Ra2IBrF2 (P4mm, No. 99) | DFT (r2SCAN) | mass density 6.46 g/cm^3 | ΔE vs. competing phases 9 meV/atom | atomization energy per atom 4.46 eV atom⁻¹
Zn3MgLu (I-4m2, No. 119) | DFT (PBE) | mass density 6.90 g/cm^3 | ΔE vs. competing phases 65 meV/atom | atomization energy per atom 2.01 eV atom⁻¹ | electronic DOS g(EF) 0.48 per eV per atom
Na4SiO4 (P-1) | DFT (r2SCAN) | mass density 2.69 g/cm^3 | ΔE vs. competing phases -71 meV/atom | atomization energy per atom 4.54 eV atom⁻¹; vs expt.: density 2.65 g/cm³
Ba2As3P4Br (P21/m) | r2SCAN+rVV10 | mass density 4.31 g/cm^3 | ΔE vs. competing phases 20 meV/atom | atomization energy per atom 3.82 eV atom⁻¹
zinc-blende boron arsenide | DFT (r2SCAN) | mass density 5.20 g/cm^3 | atomization energy per atom 4.63 eV atom⁻¹; vs expt.: density 5.22 g/cm³ (zincblende, 300 K)
RuNaAs (P4/nmm, No. 129) | DFT (PBE) | mass density 5.65 g/cm^3 | ΔE vs. competing phases -58 meV/atom | atomization energy per atom 4.00 eV atom⁻¹ | electronic DOS g(EF) 0.29 per eV per atom
ordered MgSn0.5Ge0.5P2 (I-42m, No. 121) | DFT (r2SCAN) | mass density 3.23 g/cm^3 | ΔE vs. competing phases 41 meV/atom | atomization energy per atom 3.38 eV atom⁻¹
LiTiO4B (P3c1, No. 158) | DFT (r2SCAN) | mass density 2.68 g/cm^3 | atomization energy per atom 6.15 eV atom⁻¹
CaB6N6Cl2 (P3, No. 143) | r2SCAN+rVV10 | mass density 2.15 g/cm^3 | ΔE vs. competing phases 22 meV/atom | atomization energy per atom 6.43 eV atom⁻¹
BaThO3 (Imma) | r2SCAN+rVV10 | mass density 7.64 g/cm^3 | atomization energy per atom 7.11 eV atom⁻¹; vs expt.: BaThO3 (perovskite type): density 7.68 g/cm³ (X-ray cell volume)
YRuGa (Pnma) | DFT (r2SCAN) | mass density 7.58 g/cm^3 | ΔE vs. competing phases -28 meV/atom | atomization energy per atom 5.03 eV atom⁻¹ | electronic DOS g(EF) 0.71 per eV per atom
KAgO2 (Cmcm) | r2SCAN+rVV10 | mass density 4.16 g/cm^3 | ΔE vs. competing phases 27 meV/atom | atomization energy per atom 3.24 eV atom⁻¹
GaGeCl3 (R-3, No. 148) | optB86b-vdW | mass density 2.98 g/cm^3
CdLuCsSe3 (Cmcm, No. 63) | DFT (r2SCAN) | mass density 5.82 g/cm^3 | ΔE vs. competing phases 8 meV/atom | atomization energy per atom 3.83 eV atom⁻¹
Na2Al2O7B2 (R3, No. 146) | DFT (r2SCAN) | mass density 2.49 g/cm^3 | atomization energy per atom 5.96 eV atom⁻¹; vs expt.: Na2Al2O7B2 (trigonal, P-31c): density 2.532 g/cm³ (powder, calculated from X-ray cell, X-ray Rietveld refinement)
K2Te (P-62m) | r2SCAN+rVV10 | mass density 2.86 g/cm^3 | atomization energy per atom 2.65 eV atom⁻¹; vs expt.: K2Te (Fm-3m): cohesive energy 2.52 eV per atom (heats of formation); K2Te (fluorite, Fm-3m): density 2.52 g/cm³ (pycnometric)